1. Na₃AlTe₃ (Cmce, orthorhombic): r2SCAN+rVV10 static dielectric constant for point-charge screening 8.2
2. ZnGa₂SiAs₄ (I4̄2m, tetragonal): r2SCAN static dielectric constant for point-charge screening 13.1
3. Mg₂ScSbO₆ (R3̄, rhombohedral): r2SCAN static dielectric constant for point-charge screening 12.8
4. GaAl2Sb3 (Pmn21): r2SCAN+rVV10 static dielectric constant for point-charge screening 12.7
5. Hg₃Zn₂Be₅Te₁₀ (I4̄, tetragonal): r2SCAN static dielectric constant for point-charge screening 12.3
6. Sr2Si5N8 (Pmn21): r2SCAN static dielectric constant for point-charge screening 12.3
7. LiMg4S4Cl (I4/mmm): r2SCAN+rVV10 static dielectric constant for point-charge screening 13.2
8. Ba2ZrTiS6 (Pc): r2SCAN+rVV10 static dielectric constant for point-charge screening 145.4
9. Sn3BN3 (P63/m): r2SCAN static dielectric constant for point-charge screening 24.7
10. MgCdGe₂P₄ (I4̄, tetragonal): r2SCAN+rVV10 static dielectric constant for point-charge screening 11.7
11. NaBiSe2 (Fd-3m): r2SCAN+rVV10 static dielectric constant for point-charge screening 45.1
12. SrCa2Cd2S5 (R3m): r2SCAN+rVV10 static dielectric constant for point-charge screening 15.0
13. Ge₂SeS (R3m, rhombohedral): r2SCAN+rVV10 static dielectric constant for point-charge screening 51.9
14. KCuHfS₃ (Cmcm, orthorhombic): r2SCAN static dielectric constant for point-charge screening 23.0
15. LiCa₆Mg₄ScS₁₂ (C2, monoclinic): r2SCAN+rVV10 static dielectric constant for point-charge screening 13.0
16. ScInSe3 (Cmc21): r2SCAN+rVV10 static dielectric constant for point-charge screening 12.7
17. HgZn2BeTe4 (P-42m): r2SCAN static dielectric constant for point-charge screening 12.2
18. Mg₃SeS₂ (Immm, orthorhombic): r2SCAN static dielectric constant for point-charge screening 15.7
19. Cd₂GeSiAsP₃ (P1, triclinic): r2SCAN static dielectric constant for point-charge screening 13.2
20. MgZnGe₂AsP₃ (P1, triclinic): r2SCAN+rVV10 static dielectric constant for point-charge screening 11.9
21. LiZr₂N₃ (R3m, rhombohedral): r2SCAN static dielectric constant for point-charge screening 29.2